{"compound": "amorphous InGaZnO4 (cooled at 270 K/ps)", "system": "Zn atom (bonded to 4 O; 3.94 Å from the defect) at an O vacancy (charge 0; the missing O was bonded to 2 In and 1 Zn; nearest metals Zn at 1.7 Å, In at 1.9 Å, In at 2.4 Å, Zn at 2.9 Å and Zn at 3.1 Å)", "method": "r2SCAN meta-GGA", "remark": "not checked against measurements; a learned potential made the glass; with the core hole its sign may differ", "ΔEB(Zn 1s, initial state) with respect to the pristine-film Zn average [eV]": 0.43, "initial-state zinc 1s core-electron binding energy minus that of the same atom without the defect [eV]": 0.40}